Calculated properties

Q: What does r²SCAN give for CoB (space group No. 63)?
A: The electric field gradient Vzz at Co is -0.44 ×10²¹ V/m², the asymmetry parameter η of the Co EFG tensor is 0.47, the magnitude of the Co quadrupole coupling constant is 4.47 MHz, the Co NQR frequency ν_NQR (highest line) is 0.936 MHz, the electric field gradient Vzz at B is 0.18 ×10²¹ V/m² and the asymmetry parameter η of the B EFG tensor is 0.98.